Calculated properties

* vanadium boride V$_{5}$B$_{6}$ (Cmmm, no. 65), (081) facet: r2SCAN meta-GGA vacuum work function 4.74 eV